DFT results

compound	system	method	remark	Arrhenius parameter E<sub>a</sub> for the rate constant from the adsorbed state at 250 °C [eV]	log10(k/s⁻¹) from the adsorbed state at 250 °C	decadic logarithm of the reverse reaction rate constant, k in s⁻¹, at 250 °C	lg of the reactive collision probability at the surface at 250 °C
amorphous SiO<sub>2</sub> with 4.1 OH/nm²	reaction O-H* + Hf(NMe2)4 → O-Hf(NMe2)3* + HNMe2 (Hf(NMe2)4 = tetrakis(dimethylamido)hafnium) at a full inhibitor layer of tris(dimethylamino)(methyl)silane (bound by SiMe(NMe2)3 + H* → SiC5H15N2* + C2H7N; 1.4 per nm²), lateral cell area 1.45 nm², under 10 Pa of gas	transition-state theory on rev-vdW-DF2//r2SCAN+rVV10	not checked against measurements; one patch of a glass that a learned potential made; the slab has a lower form; with estimated vibrations	0.66	3.2	6.6	-9.1